DFT results

[GGA-PBEsol] NiAg2CuSn4 (C2/m): enthalpy of formation = -0.10 eV atom⁻¹
[r²SCAN+SOC] C2 Si1 Ti3 V1 (Cmcm): atomic volume = 12.2 Å³ per atom
[SevenNet-l3i5 (machine-learned potential)] Ag1 In5 (I4/mcm): stiffness matrix element C44 = 3.06 GPa, Poisson's ratio (Hill) = 0.448, v_L (polycrystal) = 2.445 km/s, aggregate shear-wave velocity V_S = 0.751 km/s, Debye temperature from elastic constants = 85.83 K
[MACE-MPA-0 (machine-learned potential)] Ga2 Ir1 O6 (Pnnm): min. optical phonon freq. at Γ (imag. as negative) = 65.21 cm-1
[SG4] In9 Ir2 Sr1 (P6/mmm), (11-20) plane strained biaxially by -2.4%: density of states within about 0.4 eV of the Fermi energy = 0.317 states/eV per atom
[GGA-PBEsol] In1 Pd4 Sc2 Zn1 (R-3m), (11-20) plane strained biaxially by +0.75%: atomic volume = 16.4 Å³ per atom
[GGA-PBEsol] Au4 Si1 (I-42m): atomic volume = 17.5 Å³ per atom
[LAK] Co2 Mo3 Ni1 Si3 (P3m1): density of states within about 0.2 eV of the Fermi energy = 0.487 states/eV per atom
[PET-OMat-S+D3(BJ) (machine-learned potential)] LaZnGeI (R-3m): enthalpy of formation = -0.98 eV atom⁻¹
[MACE-MPA-0 (machine-learned potential)] Ga7 Ti3 (C2/m): min. optical phonon freq. at Γ (imag. as negative) = 88.32 cm-1
[PET-OMAD-S+D3(BJ) (machine-learned potential)] InAl4P4As (I-4): Voigt–Reuss–Hill shear modulus = 37.66 GPa, VRH Young's modulus = 97.79 GPa, stiffness matrix element C11 = 122.6 GPa, stiffness matrix element C12 = 55.27 GPa, stiffness matrix element C13 = 64.69 GPa, stiffness matrix element C33 = 113.2 GPa
[SevenNet-0 (machine-learned potential)] Al1 Bi1 F6 (R-3): bulk elastic modulus = 20 GPa